{"formula": "gallium aluminum antimonide GaAl4Sb5", "sg": "I-4m2, No. 119", "xc": "DFT-PBEsol", "remark": "without LO-TO splitting", "highest zone-center phonon frequency [cm-1]": 334}